near-interface O vacancy with 2 N substituted for 2 O beside it, for amorphous Al₂O₃ on amorphous SiO₂, within non-crystalline Al₂O₃, 1.2 Å from interface no. 1 | HISS (remark: one site in one model; the glass itself may hold the carrier; the same calculation in HSE06 missed its lab check) | E(+3/+2) − E_V, with E_V of amorphous Al₂O₃ 0.82 eV